At the r²SCAN shifted to the HSE06 gap level, LiEuBS$_3$ (#62) shows a refractive index n (λ → ∞) of 2.29, an optical permittivity ε$_{opt}$ of 5.24, a refractive index at a wavelength of 589 nm of 2.76, a birefringence in the long-wavelength limit of 0.037, a Δn at 589 nm of 0.256 and a direct absorption edge (α = 1 μm⁻¹) of 2.02 eV. At the DFT-r2SCAN level, AcO(OH) (#4) shows an electron effective mass m$_e$* along the b direction of 0.36 m₀, an effective mass of electrons at an angle of 21° to the crystallographic a axis of 0.41 m₀ and an electron effective mass at 3° from [101] of 0.47 m₀. At the DFT-r2SCAN level, TaBaF7 (P21/m) shows a C11 of 56.3 GPa, a C12 of 34.3 GPa, a C13 of 25.4 GPa, a C22 of 98.3 GPa, a C23 of 33.5 GPa and a C33 of 85.1 GPa. At the r²SCAN+U level, Mn$_3$OF$_5$ (#1) shows a number of electrons in occupied 3d states per Mn atom of 5.0, a mean energy of the filled manganese 3d states measured from the valence band edge of -2.82 eV, a number of electrons in occupied 2p states per O atom of 5.1, a mean energy of the filled oxygen 2p states measured from the valence band edge of -3.19 eV, a number of electrons in occupied 2p states per F atom of 5.7 and a mean energy of the filled fluorine 2p states measured from the valence band edge of -5.14 eV.